| Compound | Space group | Case | Functional | Remark | Result |
|---|---|---|---|---|---|
| C10H10Cl2HgN6O2 | P-1 | at 3 GPa | PET-OMAD-S+D3(BJ) (machine-learned potential) | - | lowest q = 0 optical phonon frequency ν_opt (minus sign if imaginary) 25.35 1/cm |
| MgAg2SnTe4 | Fmm2, orthorhombic | - | PBE0-1/3 | doubtful: it includes the strain energy of another functional's geometry | energy per atom referenced to the I-4 atomic arrangement 8.972 meV atom⁻¹ |
| Ba2CuWO6 | I4/mmm, tetragonal | - | GGA-PBEsol | - | computed band gap E_g 0.0 eV |
| Rb2UBr6 | Fm-3m | - | HSE | - | maximum local spin moment 1.946 μ_B |
| chalcopyrite CdSiAs2 | I-42d, tetragonal | 4 GPa | HSE | - | mean atomic volume 23 Å³/atom |
| ReMo3S7Se | P3m1, trigonal | - | rVV10 | - | mean atomic volume 19 Å³/atom |
| Ti4GaC2O | P-6m2, hexagonal | - | r²SCAN | - | N(E) within ~0.2 eV of E_F 0.360 states/eV per atom; modulus of rigidity (Hill average) 136.3 GPa; E_Hill 328.4 GPa; elastic constant C11 390.2 GPa; elastic constant C12 87.04 GPa; elastic constant C13 88.53 GPa |
| CsCrSe2 | R-3m, rhombohedral | - | PET-OMat-S (machine-learned potential) | - | elastic constant C44 22.48 GPa; ν_H 0.254; polycrystalline P-wave velocity 3.662 km s⁻¹; transverse acoustic velocity v_T in polycrystalline form 2.103 km s⁻¹; elastic-constant Debye temperature T_D 232.2 K |
| Ni3Cd | Pmm2, orthorhombic | - | GGA-PBEsol | - | mean atomic volume 13 Å³/atom |
| Gd2Rh3Al | R-3m | at 5 GPa | PBEsol+DMFT | - | largest persistent d-electron local moment in the paramagnet 0.019 μ_B; largest instantaneous d-electron local moment 1.181 μ_B; quasiparticle mass enhancement 1.048 |
| Cs2KRhCl6 | Fm-3m | - | AM05 | - | reciprocal of the direction-averaged inverse hole effective mass 3.882 mₑ |
| Cd3ZnTe2Se2 | Cm | P1 order with 50% unlike pairs | r²SCAN | - | computed band gap E_g 1.0 eV |
| U3RuRh2Sn3 | P-6, hexagonal | +1.5% (0001) biaxial strain | GGA-PBEsol | - | unit cell dimension a 7.337 Å; c-axis length 3.917 Å; density ρ 12.52 g/cc; avg. NN distance r_NN 2.791 Å; shortest center-to-vertex distance in the U coordination polyhedron 2.917 Å; maximum first-shell U–neighbour separation r_max 3.325 Å |
| C6H4BrNO | P21 | at 4 GPa | rVV10 | - | m_e* 3.80 mₑ |
| Ag5Se2Cl | C2/m | - | HSE | - | shortest center-to-vertex distance in the Ag coordination polyhedron 2.553 Å; maximum first-shell Ag–neighbour separation r_max 3.543 Å |
| LuScRh2Te2 | P-4m2 | - | MS2 | - | mean atomic volume 21 Å³/atom |